DFT results

free pair of neutral potassium and manganese atoms, lowest state found, impact parameter b = 0, vs. E_cm / scalar-relativistic Hartree-Fock (remark: not checked against measurements) / turning-point distance for a collision energy of 1000 eV 0.4882 Å / turning-point distance for a collision energy of 3000 eV 0.3265 Å
an isolated pair of neutral Mg and Sc atoms, lowest electronic state found, head-on collision, by centre-of-mass energy / scalar-relativistic LDA (remark: not checked against measurements) / turning-point distance for a collision energy of 1000 eV 0.4177 Å / turning-point distance for a collision energy of 3000 eV 0.2591 Å
free pair of neutral lithium and titanium atoms, lowest state found, impact parameter b = 0, vs. E_cm / scalar-relativistic ωB97M-V (remark: not checked against measurements) / turning-point distance for a collision energy of 1000 eV 0.2536 Å / turning-point distance for a collision energy of 3000 eV 0.1385 Å
free pair of neutral nickel and yttrium atoms, lowest state found, impact parameter b = 0, vs. E_cm / scalar-relativistic ωB97M-V (remark: not checked against measurements) / turning-point distance for a collision energy of 1000 eV 0.597 Å / turning-point distance for a collision energy of 3000 eV 0.4156 Å
free pair of neutral cobalt and osmium atoms, lowest state found, impact parameter b = 0, vs. E_cm / scalar-relativistic Hartree-Fock (remark: not checked against measurements; lacks spin-orbit coupling, which matters here) / turning-point distance for a collision energy of 3 eV 1.919 Å / turning-point distance for a collision energy of 10 eV 1.651 Å / turning-point distance for a collision energy of 30 eV 1.344 Å / turning-point distance for a collision energy of 100 eV 1.070 Å
free pair of neutral yttrium and niobium atoms, lowest state found, impact parameter b = 0, vs. E_cm / scalar-relativistic PBE0 (remark: not checked against measurements) / turning-point distance for a collision energy of 1 eV 1.849 Å / turning-point distance for a collision energy of 3 eV 1.758 Å / turning-point distance for a collision energy of 10 eV 1.602 Å / turning-point distance for a collision energy of 30 eV 1.405 Å / turning-point distance for a collision energy of 100 eV 1.148 Å / turning-point distance for a collision energy of 300 eV 0.907 Å
free pair of neutral vanadium and germanium atoms, lowest state found, impact parameter b = 0, vs. E_cm / scalar-relativistic PBE0 (remark: not checked against measurements) / turning-point distance for a collision energy of 1 eV 1.796 Å / turning-point distance for a collision energy of 3 eV 1.686 Å / turning-point distance for a collision energy of 10 eV 1.492 Å / turning-point distance for a collision energy of 30 eV 1.264 Å / turning-point distance for a collision energy of 100 eV 1.002 Å / turning-point distance for a collision energy of 300 eV 0.760 Å
free pair of neutral potassium and tantalum atoms, lowest state found, impact parameter b = 0, vs. E_cm / scalar-relativistic Hartree-Fock (remark: not checked against measurements) / turning-point distance for a collision energy of 300 eV 0.844 Å / turning-point distance for a collision energy of 1000 eV 0.603 Å / turning-point distance for a collision energy of 3000 eV 0.4281 Å
free pair of neutral rhodium and rhenium atoms, lowest state found, impact parameter b = 0, vs. E_cm / scalar-relativistic r2SCAN (remark: not checked against measurements) / turning-point distance for a collision energy of 300 eV 0.950 Å / turning-point distance for a collision energy of 1000 eV 0.725 Å / turning-point distance for a collision energy of 3000 eV 0.533 Å
free pair of neutral strontium and tantalum atoms, lowest state found, impact parameter b = 0, vs. E_cm / scalar-relativistic CCSD(T) (remark: not checked against measurements; lacks spin-orbit coupling, which matters here; less sure, as one determinant describes the pair poorly) / turning-point distance for a collision energy of 1 eV 2.386 Å / turning-point distance for a collision energy of 3 eV 2.065 Å
an isolated pair of neutral Se and Hf atoms, lowest electronic state found, head-on collision, by centre-of-mass energy / scalar-relativistic r2SCAN (remark: not checked against measurements; lacks spin-orbit coupling, which matters here) / turning-point distance for a collision energy of 1 eV 1.777 Å / turning-point distance for a collision energy of 3 eV 1.726 Å / turning-point distance for a collision energy of 10 eV 1.603 Å / turning-point distance for a collision energy of 30 eV 1.414 Å / turning-point distance for a collision energy of 100 eV 1.143 Å / turning-point distance for a collision energy of 300 eV 0.903 Å
an isolated pair of neutral Cl and Ir atoms, lowest electronic state found, head-on collision, by centre-of-mass energy / scalar-relativistic LDA (remark: not checked against measurements) / turning-point distance for a collision energy of 300 eV 0.829 Å / turning-point distance for a collision energy of 1000 eV 0.597 Å / turning-point distance for a collision energy of 3000 eV 0.4224 Å
an isolated pair of neutral Al and Ta atoms, lowest electronic state found, head-on collision, by centre-of-mass energy / scalar-relativistic Hartree-Fock (remark: not checked against measurements; lacks spin-orbit coupling, which matters here) / turning-point distance for a collision energy of 1 eV 2.064 Å / turning-point distance for a collision energy of 3 eV 1.904 Å / turning-point distance for a collision energy of 10 eV 1.635 Å / turning-point distance for a collision energy of 30 eV 1.335 Å / turning-point distance for a collision energy of 100 eV 1.041 Å
free pair of neutral silver and barium atoms, lowest state found, impact parameter b = 0, vs. E_cm / scalar-relativistic MP2 (remark: not checked against measurements) / turning-point distance for a collision energy of 1 eV 2.206 Å / turning-point distance for a collision energy of 3 eV 2.042 Å / turning-point distance for a collision energy of 100 eV 1.233 Å / turning-point distance for a collision energy of 300 eV 0.990 Å / turning-point distance for a collision energy of 1000 eV 0.731 Å / turning-point distance for a collision energy of 3000 eV 0.528 Å
free pair of neutral helium and tungsten atoms, lowest state found, impact parameter b = 0, vs. E_cm / scalar-relativistic ωB97M-V (remark: not checked against measurements; lacks spin-orbit coupling, which matters here) / turning-point distance for a collision energy of 1 eV 1.744 Å / turning-point distance for a collision energy of 3 eV 1.418 Å / turning-point distance for a collision energy of 10 eV 1.158 Å / turning-point distance for a collision energy of 30 eV 0.920 Å / turning-point distance for a collision energy of 100 eV 0.666 Å
free pair of neutral manganese and rubidium atoms, lowest state found, impact parameter b = 0, vs. E_cm / scalar-relativistic Hartree-Fock (remark: not checked against measurements) / turning-point distance for a collision energy of 1 eV 2.942 Å / turning-point distance for a collision energy of 3 eV 2.361 Å / turning-point distance for a collision energy of 10 eV 1.797 Å / turning-point distance for a collision energy of 30 eV 1.394 Å / turning-point distance for a collision energy of 100 eV 1.058 Å / turning-point distance for a collision energy of 300 eV 0.811 Å
an isolated pair of neutral He and Ru atoms, lowest electronic state found, head-on collision, by centre-of-mass energy / scalar-relativistic MP2 (remark: not checked against measurements) / turning-point distance for a collision energy of 1 eV 1.651 Å / turning-point distance for a collision energy of 3 eV 1.328 Å / turning-point distance for a collision energy of 10 eV 1.083 Å / turning-point distance for a collision energy of 30 eV 0.860 Å / turning-point distance for a collision energy of 100 eV 0.625 Å / turning-point distance for a collision energy of 300 eV 0.4411 Å
free pair of neutral fluorine and germanium atoms, lowest state found, impact parameter b = 0, vs. E_cm / scalar-relativistic r2SCAN (remark: not checked against measurements) / turning-point distance for a collision energy of 1000 eV 0.4135 Å / turning-point distance for a collision energy of 3000 eV 0.2694 Å
free pair of neutral chlorine and barium atoms, lowest state found, impact parameter b = 0, vs. E_cm / scalar-relativistic r2SCAN (remark: not checked against measurements) / turning-point distance for a collision energy of 1000 eV 0.592 Å / turning-point distance for a collision energy of 3000 eV 0.4014 Å
free pair of neutral palladium and antimony atoms, lowest state found, impact parameter b = 0, vs. E_cm / scalar-relativistic ωB97M-V (remark: not checked against measurements) / turning-point distance for a collision energy of 1000 eV 0.716 Å / turning-point distance for a collision energy of 3000 eV 0.517 Å
an isolated pair of neutral Zr atoms, lowest electronic state found, head-on collision, by centre-of-mass energy / scalar-relativistic Hartree-Fock (remark: not checked against measurements) / turning-point distance for a collision energy of 3 eV 1.926 Å / turning-point distance for a collision energy of 10 eV 1.674 Å / turning-point distance for a collision energy of 30 eV 1.436 Å / turning-point distance for a collision energy of 100 eV 1.161 Å / turning-point distance for a collision energy of 300 eV 0.912 Å / turning-point distance for a collision energy of 1000 eV 0.653 Å
an isolated pair of neutral Ti and Cs atoms, lowest electronic state found, head-on collision, by centre-of-mass energy / scalar-relativistic r2SCAN (remark: not checked against measurements; r2SCAN's free Ti atom has a configuration that isn't the lowest in CCSD(T)) / turning-point distance for a collision energy of 1 eV 2.295 Å / turning-point distance for a collision energy of 3 eV 2.059 Å / turning-point distance for a collision energy of 10 eV 1.766 Å / turning-point distance for a collision energy of 30 eV 1.477 Å / turning-point distance for a collision energy of 100 eV 1.151 Å
an isolated pair of neutral H and Se atoms, lowest electronic state found, head-on collision, by centre-of-mass energy / scalar-relativistic Hartree-Fock (remark: not checked against measurements) / turning-point distance for a collision energy of 1000 eV 0.1686 Å / turning-point distance for a collision energy of 3000 eV 0.0873 Å
free pair of neutral sodium and nickel atoms, lowest state found, impact parameter b = 0, vs. E_cm / scalar-relativistic r2SCAN (remark: not checked against measurements) / turning-point distance for a collision energy of 1000 eV 0.4211 Å / turning-point distance for a collision energy of 3000 eV 0.2775 Å
free pair of neutral potassium and gold atoms, lowest state found, impact parameter b = 0, vs. E_cm / scalar-relativistic r2SCAN (remark: not checked against measurements) / turning-point distance for a collision energy of 1000 eV 0.627 Å / turning-point distance for a collision energy of 3000 eV 0.4416 Å
an isolated pair of neutral Be and Re atoms, lowest electronic state found, head-on collision, by centre-of-mass energy / scalar-relativistic LDA (remark: not checked against measurements) / turning-point distance for a collision energy of 300 eV 0.579 Å / turning-point distance for a collision energy of 1000 eV 0.3874 Å / turning-point distance for a collision energy of 3000 eV 0.2481 Å
free pair of neutral hydrogen and tin atoms, lowest state found, impact parameter b = 0, vs. E_cm / scalar-relativistic Hartree-Fock (remark: not checked against measurements) / turning-point distance for a collision energy of 1000 eV 0.2017 Å / turning-point distance for a collision energy of 3000 eV 0.1079 Å
free pair of neutral krypton and cadmium atoms, lowest state found, impact parameter b = 0, vs. E_cm / scalar-relativistic CCSD(T) (remark: not checked against measurements) / turning-point distance for a collision energy of 1000 eV 0.671 Å / turning-point distance for a collision energy of 3000 eV 0.4735 Å
free pair of neutral titanium and iodine atoms, lowest state found, impact parameter b = 0, vs. E_cm / scalar-relativistic ωB97M-V (remark: not checked against measurements) / turning-point distance for a collision energy of 1 eV 1.974 Å / turning-point distance for a collision energy of 3 eV 1.884 Å / turning-point distance for a collision energy of 10 eV 1.699 Å / turning-point distance for a collision energy of 30 eV 1.458 Å / turning-point distance for a collision energy of 100 eV 1.148 Å / turning-point distance for a collision energy of 300 eV 0.872 Å
free pair of neutral potassium and rhodium atoms, lowest state found, impact parameter b = 0, vs. E_cm / scalar-relativistic LDA (remark: not checked against measurements) / turning-point distance for a collision energy of 1 eV 1.674 Å / turning-point distance for a collision energy of 3 eV 1.600 Å / turning-point distance for a collision energy of 10 eV 1.453 Å / turning-point distance for a collision energy of 30 eV 1.261 Å / turning-point distance for a collision energy of 100 eV 1.014 Å / turning-point distance for a collision energy of 300 eV 0.800 Å
free pair of neutral beryllium and argon atoms, lowest state found, impact parameter b = 0, vs. E_cm / scalar-relativistic LDA (remark: not checked against measurements) / turning-point distance for a collision energy of 1 eV 1.958 Å / turning-point distance for a collision energy of 3 eV 1.563 Å / turning-point distance for a collision energy of 10 eV 1.241 Å / turning-point distance for a collision energy of 30 eV 0.984 Å / turning-point distance for a collision energy of 100 eV 0.691 Å / turning-point distance for a collision energy of 300 eV 0.4498 Å
an isolated pair of neutral S and Zn atoms, lowest electronic state found, head-on collision, by centre-of-mass energy / scalar-relativistic ωB97M-V (remark: not checked against measurements) / turning-point distance for a collision energy of 1000 eV 0.4881 Å / turning-point distance for a collision energy of 3000 eV 0.3251 Å